Computed values

hexagonal GaN, complex formed by the N self-interstitial and Si replacing Ga (N<sub>i</sub>–Si<sub>Ga</sub>), charge +1, Cs symmetry, local vibrational mode: the 4th highest of 11 by r2SCAN meta-GGA (remark: may lie within the host's longitudinal optical band) -> share of the mode's kinetic energy (on an N 1.35 Å from the defect's N) 0.32, share of the mode's kinetic energy (on an N 1.78 Å from the defect's Si, the higher in share of 2 such) 0.19, share of the mode's kinetic energy (on the defect's Si) 0.14, share of the mode's kinetic energy (on an N 1.78 Å from the defect's Si, the lower in share of 2 such) 0.13
4H-SiC, complex formed by P replacing Si and Cl replacing C (P<sub>Si</sub>–Cl<sub>C</sub>), 4H polytype, charge +1, Cs symmetry, local vibrational mode: the highest of 3, mostly of atoms other than the defect's P, in a phonon gap by r2SCAN meta-GGA -> share of the mode's kinetic energy (on a C 1.81 Å from the defect's P, the higher in share of 2 such) 0.59, share of the mode's kinetic energy (on a Si 2.47 Å from the defect's P) 0.12, share of the mode's kinetic energy (on a C 1.81 Å from the defect's P, the lower in share of 2 such) 0.04, share of the mode's kinetic energy (on the defect's P) 0.04